First-principles data

With PBEsol, we obtain for Hf₂TiSnC₄ (hafnium titanium tin carbide) (P3m1, #156) a formation energy of -0.01 eV per atom. With LAK, we obtain for the Mn-Fe-Al compound MnFe₂Al (Fm3̄m, #225) (remark: not the ground state) a formation energy of 0.06 eV per atom. With r²SCAN+D3(BJ), we obtain for KNbS₃ (potassium niobium sulfide) (R3̄, #148) a formation energy of -1.31 eV per atom. With r²SCAN, we obtain for Ta₂NbC₂Si (I4mm, #107) a formation energy of -0.38 eV per atom. With HSE06, we obtain for LaTiPt₂Ge₂ (lanthanum titanium platinum germanide) (P3̄m1, #164) a formation energy of -1.11 eV per atom. Calculations on the Ir-Pt-Al compound Ir₄PtAl₅ (P4/mmm, #123) with rSCAN (remark: doubtful: it includes the strain energy of another functional's geometry) yield a formation energy of -1.04 eV per atom. With SCAN, we obtain for Ba2ZrFeO6 (Fm-3m) (remark: doubtful) a formation energy of -2.94 eV per atom. With LDA, we obtain for InGa₂AlO₆ (indium gallium aluminum oxide) (R3̄, #148) a formation energy of -2.39 eV per atom.